Simulation summary

formula, space group, case, functional, PBE0 band gap with 17% exact exchange [eV]
Pb3TiO6, P4bm, share: 17, PBE0 with 17% exact exchange, 2.32